Computed values

Calculations on substitutional gallium on the silicon site in silicon carbide (SiC) in R3m (-1% biaxial strain in the (111) plane, 1/16 doping) with PBE+D3(BJ) (remark: doubtful: it includes the strain energy of another functional's geometry) yield a substitution energy of 2.68 eV.
Calculations on a sheet of 2H-SnS2 in P-3m1 (1 layer) with PBE+D3 yield an ionization energy of 7.08 eV. In experiments on SnS2 (P-3m1), the ionisation energy is 6.44 eV (single crystal, 300 K, slight surface contamination, possible band bending, XPS).